DFT results

hydroxylated monoclinic HfO2(-111) surface (2.3 terminal OH/nm², 2.3 bridging OH/nm²), N atom (in C2CoNO3; bonded to O and Co) of the adsorbed product of the step Co(CO)3(NO) → Co(CO)2(NO)* + CO, adsorbate coverage of 0.76 per nm² by r²SCAN ΔSCF on r²SCAN+rVV10 geometries (remark: not checked against measurements; the product may have lower forms; less sure, as electrons probably drifted into a level that the hole pulls down) → N 1s core-level shift (CLS) from the N with O and Co as bonded neighbors in an isolated Co(CO)3(NO) molecule -1.89 eV, ΔEFS(N 1s) relative to N bonded to O and Co in gas-phase Co(CO)3(NO) -1.34 eV
Al(C2H5)3 adsorbed on the mixed aluminum/scandium-terminated (111) face of Al3Sc already covered with 5.2 iodine atoms per square nanometer, supercell area of 1.16 nm² by rev-vdW-DF2 → length of the longest Al-C bond within the adsorbed species 2.00 Å, largest C-C bond length inside the adsorbate 1.54 Å
Si(100)-2×1 fully terminated by H–Si–Si–H dimers, reaction Si-H* + Si(NMe2)4 → Si-Si(NMe2)3* + HNMe2 (ligand exchange on a hydrogen-ended surface), cell area 1.18 nm² by rev-vdW-DF2//r²SCAN+rVV10 (remark: not checked against measurements) → ΔE_ads of the pre-reaction complex (negative when bound) -0.61 eV, reaction energy from separated reactants to separated products -0.01 eV, reaction energy ΔEr before product desorption, referenced to the separated reactants -0.40 eV, gaseous product desorption energy 0.39 eV
V_O–H complex near the m-HfO2(001)/a-SiO2 interface, interface 2, 0.5 Å deep in the monoclinic HfO2 by DFT-HSE06 (remark: one site in one model; includes a wider rearrangement of the stack; not checked against measurements) → binding energy (positive if bound) relative to interstitial H 3.2 Å into the amorphous SiO2 (Fermi level at mid-gap of monoclinic HfO2) -0.05 eV